Calculated properties

With r2SCAN+rVV10, we obtain for the reaction Si-H* + MoOCl4 → Si-Cl* + MoHOCl3 on Si(110) slab with one H adsorbed on each Si atom of the top layer (surface cell area 1.25 nm²) (remark: not checked against measurements; the gaseous product is hardly bound there) a ΔEr for forming the adsorbed products from the non-interacting reactants of -0.10 eV.
With rev-vdW-DF2//r2SCAN+rVV10, we obtain for triisobutylaluminium adsorbed on a full inhibitor layer of aniline (bound by aniline → C6H6N* + ½ H2; 2.7 per nm²), less one molecule per cell, on bare W(110) slab (surface cell area 1.48 nm²) (remark: not checked against measurements) a molecular E_ads, negative for exothermic adsorption of -1.56 eV.
Calculations on the reaction MoCl5 → MoCl4* + Cl* at a full inhibitor layer of diethyl disulfide (bound by Et2S2 → 2 C2H5S*; 2.8 per nm²) on clean (100) surface of TiN (surface cell area 1.78 nm²) with r2SCAN+rVV10 yield a transition-state Mo–Cl distance (reacting atoms) of 3.46 Å and a transition-state Cl–Ti distance (reacting atoms) of 2.27 Å.
With r2SCAN+rVV10, we obtain for bis(ethylbenzene)molybdenum adsorbed on bare Cu(111) slab (surface cell area 1.48 nm²) (remark: crowded by its periodic images; the adsorbed molecule is an ion) a μ_cell(after adsorption) − μ_cell(before adsorption), positive for the positive end outward of 1.45 e Å, a ΔΦ_ads of -1.78 eV, an adsorption-energy ZPE correction of -0.01 eV and an entropy of adsorption in the harmonic approximation at 250 °C and 1 bar of -186 J/(mol K).
With transition-state theory on ωB97M-V//r2SCAN+rVV10, we obtain for the reaction OMe* + MoOCl4 → Cl* + MoOCl3(OMe) on OCH3-terminated α-cristobalite SiO2(101) (4.9 OCH3/nm²) (1.63 nm² supercell, gas pressure 10 Pa) (remark: r2SCAN+rVV10 missed its lab check on sticking probabilities) a log10 of the net rate per site in s⁻¹ at 150 °C, ignoring competing reactions of -10.5, a log10 of the net rate per site in s⁻¹ at 250 °C, ignoring competing reactions of -8.8, a log10 of the net rate per site in s⁻¹ at 350 °C, ignoring competing reactions of -7.6 and a log10 of the net rate per site in s⁻¹ at 450 °C, ignoring competing reactions of -6.8.
Calculations on the reaction Hf(NMe2)4 → HfC8H24N4(H)* (in which the surface's O-H bond parts, with what it took from the surface in brackets; Hf(NMe2)4 = tetrakis(dimethylamido)hafnium) at a full inhibitor layer of 1-hexyne (bound by BuCCH + OH* → C6H9* + H2O; 5.0 per nm²) on amorphous HfO2 with 6.7 OH/nm² (1.19 nm² supercell, gas pressure 10 Pa) with transition-state theory on rev-vdW-DF2//r2SCAN+rVV10 (remark: not checked against measurements; a higher saddle may lie on the way; a product has no bond to the surface, and might desorb; an unconfirmed saddle; one patch of a glass that a learned potential made; the inhibitors move aside, over an unknown barrier; the product can fall back, so it assumes a further step that takes 1 s; with estimated vibrations) yield a log10 of the net rate per site in s⁻¹ at 150 °C, ignoring competing reactions of -48.6, a log10 of the net rate per site in s⁻¹ at 250 °C, ignoring competing reactions of -43.3 and a log10 of the net rate per site in s⁻¹ at 350 °C, ignoring competing reactions of -39.7.
Calculations on the reaction O-H* + MoCl5 → O-MoCl4* + HCl at a full inhibitor layer of octylphosphonic acid (bound by OctPO3H2 → OctPO3H2*; 4.5 per nm²), less one molecule per cell, on amorphous Al2O3 with 7.2 OH per nm² (1.11 nm² cell, gas at 10 Pa) with transition-state theory on r2SCAN+rVV10 (remark: not checked against measurements; from a constrained structure, not a true saddle; one patch of a glass that a learned potential made; the reference layer relaxed to a lower form; the slab has a lower form; the true top may be higher; with estimated vibrations) yield a log10(A / s⁻¹) for the reaction from the adsorbed state at 400 °C of 10.3 and a log10 of the surface reaction rate constant relative to the adsorbed state, k in s⁻¹, T = 400 °C of 1.7.
Calculations on the reaction CoCp(CO)2 → Co(C5H5)(CO)* + CO* (CoCp(CO)2 = dicarbonyl(cyclopentadienyl)cobalt) at a full inhibitor layer of acetylacetone (enol) (bound by Hacac → C5H7O2* + ½ H2; 2.7 per nm²), less one molecule per cell, on bare Co(0001) slab (1.47 nm² supercell, gas pressure 10 Pa) with transition-state theory on r2SCAN+rVV10 (remark: not checked against measurements; from a constrained structure, not a true saddle; with estimated vibrations) yield an Arrhenius parameter Ea for the rate constant from the adsorbed state at 250 °C of 0.48 eV, a log10(A / s⁻¹) for the reaction from the adsorbed state at 250 °C of 13.1, a log10 of the surface reaction rate constant relative to the adsorbed state, k in s⁻¹, T = 250 °C of 8.5 and a log₁₀ of the forward reaction rate per surface site (s⁻¹) at 250 °C, back reaction ignored of 4.2.
With r2SCAN+rVV10, we obtain for the reaction Ru(tmm)(CO)3 → Ru(tmm)(CO)2* + CO* (Ru(tmm)(CO)3 = tricarbonyl(trimethylenemethane)ruthenium) at a full inhibitor layer of diethyl disulfide (bound by Et2S2 → 2 C2H5S*; 2.5 per nm²) on bare Ru(0001) slab (surface cell area 1.57 nm²) (remark: not checked against measurements; the inhibitors move aside, over an unknown barrier) a ΔEr for forming the adsorbed products from the non-interacting reactants of -1.06 eV.
Calculations on the reaction O-H* + Ru(EtCp)(dmpd) → O-Ru(dmpd)* + EtCpH (Ru(EtCp)(dmpd) = (2,4-dimethylpentadienyl)(ethylcyclopentadienyl)ruthenium) on W native oxide, modeled as a-WO3 with 4.1 OH/nm² (1.46 nm² supercell, gas pressure 10 Pa) with transition-state theory on HSE06-D3(BJ)//r2SCAN+rVV10 (remark: r2SCAN+rVV10 missed its lab check on sticking probabilities; one patch of a glass that a learned potential made) yield a log10 of the net rate per site in s⁻¹ at 150 °C, ignoring competing reactions of 0.2, a log10 of the net rate per site in s⁻¹ at 250 °C, ignoring competing reactions of 0.5, a log10 of the net rate per site in s⁻¹ at 350 °C, ignoring competing reactions of 0.3 and a log10 of the net rate per site in s⁻¹ at 450 °C, ignoring competing reactions of 0.1.
With transition-state theory on rev-vdW-DF2//r2SCAN+rVV10, we obtain for the reaction RuCp2 → C10H9Ru* + H* (by C-H scission, and then H2O leaves to the gas, taking the surface's OH with it; RuCp2 = bis(cyclopentadienyl)ruthenium) on amorphous MoO3 with 4.1 × 10¹⁴ OH/cm² (model of Mo native oxide) (1.46 nm² supercell, gas pressure 10 Pa) (remark: this method missed its lab check on sticking probabilities; a lower path may exist; a spin crossing wasn't calculated; a structure isn't fully relaxed; from a constrained structure, not a true saddle; its electronic state is in doubt; one patch of a glass that a learned potential made; the path was followed in a higher electronic state; with estimated vibrations) a log10 kr (reverse reaction, kr in s⁻¹) at 250 °C of -0.2 and a log10 of the reaction probability per impingement at T = 250 °C of -10.7.
Calculations on the reaction Hf(NMe2)4 → C8H23HfN4* + H* (by C-H scission; Hf(NMe2)4 = tetrakis(dimethylamido)hafnium) at a full inhibitor layer of aniline (bound by aniline → C6H6N* + ½ H2; 3.4 per nm²), less one molecule per cell, on bare WC(0001) with an outermost W layer (surface cell area 0.88 nm²) with rev-vdW-DF2//r2SCAN+rVV10 (remark: not checked against measurements; crowded by its periodic images; the layer has a lower form) yield a transition-state energy relative to the adsorbed state of 0.46 eV.
With transition-state theory on rev-vdW-DF2//r2SCAN+rVV10, we obtain for the reaction Ru(dmpd)2 → C14H21Ru* + H* (by C-H scission; Ru(dmpd)2 = bis(2,4-dimethylpentadienyl)ruthenium) on bare Pt(111) slab (1.07 nm² supercell, gas pressure 10 Pa) (remark: this method missed its lab check on sticking probabilities; a higher saddle may lie on the way; its electronic state is in doubt; the adsorbed molecule has a nearly broken bond) an Arrhenius parameter Ea for the rate constant from the adsorbed state at 250 °C of 1.05 eV and a log10 of the surface reaction rate constant relative to the adsorbed state, k in s⁻¹, T = 250 °C of 3.7.
Calculations on the reaction Mo(cht)(CO)2* + H2 → Mo(cht)(CO)2(H2) (which leaves the surface) on AlN(0001), with NH2 on three in four of the top Al atoms and NH3 on the rest, carrying the product of Mo(cht)(CO)3 → Mo(cht)(CO)2* + CO (1.00 nm² cell) with optB88-vdW//r2SCAN+rVV10 (remark: not checked against measurements; a higher saddle may lie on the way; an unconfirmed saddle; the polar slab has an unscreened field) yield a transition-state energy relative to the adsorbed state of 0.67 eV and a transition-state level, with the zero of energy at the separated reactants of 0.55 eV.
Calculations on H2 adsorbed on a full inhibitor layer of pyridine (bound by pyridine → C5H4N* + ½ H2; 4.6 per nm²) on bare Mo(110) slab (surface cell area 1.54 nm²) with transition-state theory on r2SCAN+rVV10 (remark: this method missed its lab check on layers' densities and losses) yield a log₁₀ of the Arrhenius prefactor for desorption of the intact molecule, in s⁻¹, at 250 °C of 12.6, a log10[k_des,mol (s⁻¹)] at 250 °C of 12.9, a log10[k_des,mol (s⁻¹)] at 350 °C of 12.8 and a log10[k_des,mol (s⁻¹)] at 450 °C of 12.8.
With transition-state theory on rev-vdW-DF2//r2SCAN+rVV10, we obtain for the reaction RuCp2 → C10H9Ru* + H* (by C-H scission; RuCp2 = bis(cyclopentadienyl)ruthenium) on bare NiSi(010), in the setting Pnma, whose b is the shortest axis (1.13 nm² cell, gas at 10 Pa) (remark: this method missed its lab check on sticking probabilities; a higher saddle may lie on the way; assumes that the H is carried off; crowded by its periodic images; the adsorbed molecule has a nearly broken bond; the slab has a lower form; with estimated vibrations) a log10 of the net rate per site in s⁻¹ at 150 °C, ignoring competing reactions of -3.5, a log10 of the net rate per site in s⁻¹ at 250 °C, ignoring competing reactions of -0.5, a log10 of the net rate per site in s⁻¹ at 350 °C, ignoring competing reactions of 1.6 and a log10 of the net rate per site in s⁻¹ at 450 °C, ignoring competing reactions of 2.9.